DFT results

HfSiO4 (space group I4_1/amd, #141), Y_{Hf}-V_{O}, charge 0, spin 1/2, about Cs symmetry, nucleus: O with 1 Si at 1.62 Å, 1 Hf at 2.11 Å and 1 Y at 2.33 Å, 3.5 Å from the atom with the most spin, mean of 2 alike by HSE06 hybrid DFT (remark: this charge is never the stable one) → principal component of A(¹⁷O) with the smallest absolute value -2.30 MHz, ¹⁷O HFC principal value A_ii (second largest in magnitude) -2.40 MHz, largest-magnitude principal value of the ¹⁷O hyperfine tensor -7.90 MHz, core contribution to the ¹⁷O Fermi contact term 1.30 MHz
amorphous Ga-Zn-O with Ga:Zn = 5:1, O atom (bonded to 3 Ga; 3.64 Å from the defect) at interstitial H (charge -1; as a hydroxyl; nearest metals Ga at 2.4 Å, Ga at 2.5 Å, Ga at 2.6 Å, Ga at 3.1 Å and Ga at 3.2 Å) by LAK on r2SCAN geometries (remark: such values missed their lab check; a learned potential made the glass; metals trap two of the electrons; includes a lasting rearrangement of the glass) → ¹⁷O C_Q 6.72 MHz
Ge(GeH3)(SiH3)2-H + OH⁻ (aqueous Ge-H cleavage, SiGe cluster model), adduct-free direct pathway, 1 M etchant, 3 added explicit waters by B3LYP-D4/C-PCM (remark: this method missed its lab check; ωB97M-V's barriers for Ge and SiGe are far above those from measured etch rates) → free energy difference at 25 °C between the two points that fix the ωB97M-V barrier (upper minus lower) 134.9 kJ/mol
ZrO2 (space group P4_2/nmc, #137), Nb_{Zr}, at the chemical-potential limit giving the lowest formation energy, Δμ(Nb) = -0.85 eV, Δμ(Zr) = -3.63 eV (elemental references) by r2SCAN with HSE06 band edges (remark: not checked against measurements) → charge-state -2 formation energy (E_F at the VB maximum) 10.90 eV